{"formula": "BaIrRhB2", "sg": "I-4m2", "xc": "HSE06", "density of states within about 0.4 eV of the Fermi energy [states/eV per atom]": 0.164}
{"formula": "D019 Fe₃Ge", "case": "Cr_Fe, 1 in 18", "xc": "r2SCAN", "density of states within about 0.4 eV of the Fermi energy [states/eV per atom]": 0.534, "spin polarization P close to the Fermi level [%]": -16.85, "total spin moment m_s of the cell [μ_B]": 40.48, "largest local magnetic moment (spin contribution) [μ_B]": 2.515}
{"formula": "Co2 Ni9 Rh1", "sg": "P4/mmm", "case": "neutral Co_Rh, 48-atom cell", "xc": "r2SCAN", "density of states within about 0.4 eV of the Fermi energy [states/eV per atom]": 1.069, "spin polarization P close to the Fermi level [%]": -72.03, "total spin moment m_s of the cell [μ_B]": 48.05, "largest local magnetic moment (spin contribution) [μ_B]": 2.070}
{"formula": "Ag5 Sr1", "sg": "F4̄3m", "case": "Na_Sr, 1 in 4", "xc": "PBEsol", "density of states within about 0.4 eV of the Fermi energy [states/eV per atom]": 0.347}
{"formula": "YCu4Ga6", "sg": "P-6m2", "case": "Si substituting for Ga (12-fold site), 16.7% Si", "xc": "vdW-DF-cx", "density of states within about 0.4 eV of the Fermi energy [states/eV per atom]": 0.300}
{"formula": "C2 Hf3 Sb1", "sg": "P6₃/mmc", "xc": "HSE03", "density of states within about 0.4 eV of the Fermi energy [states/eV per atom]": 0.284}
{"formula": "AuCu2Zn", "sg": "Pmmm", "xc": "HSE06", "density of states within about 0.4 eV of the Fermi energy [states/eV per atom]": 0.233}
{"formula": "Al6 Cu1 Ir1", "sg": "P4/mmm", "xc": "PBEsol", "density of states within about 0.4 eV of the Fermi energy [states/eV per atom]": 0.404}
{"formula": "Ba4Sn3Ge9", "sg": "Cm", "xc": "r2SCAN", "density of states within about 0.4 eV of the Fermi energy [states/eV per atom]": 0.385, "VRH shear modulus G [GPa]": 28.04, "VRH-averaged elastic modulus E [GPa]": 68.31, "ΔH_mix relative to BaGe₃ (I4/mmm) and BaSn₃ (I4/mmm) [meV/atom]": 2.895, "Poisson's ratio (Voigt–Reuss–Hill average)": 0.218, "longitudinal wave speed c_L in a polycrystal [km s⁻¹]": 3.579}
{"formula": "La1 P1 Pd1", "sg": "P6₃/mmc", "case": "Zn_Pd, 1 in 8", "xc": "HSE06", "remark": "doubtful", "density of states within about 0.4 eV of the Fermi energy [states/eV per atom]": 0.377}
{"formula": "La2 Te5", "sg": "Cmcm", "case": "neutral V_Te (site 2 of 5), 28-atom cell", "xc": "rMS-RPBEl", "density of states within about 0.4 eV of the Fermi energy [states/eV per atom]": 0.291}
{"formula": "Au4 Ga3 La2 Sb1", "sg": "P4̄m2", "case": "Sn_Sb, 1 in 4", "xc": "r²SCAN+D3(BJ)", "density of states within about 0.4 eV of the Fermi energy [states/eV per atom]": 0.456}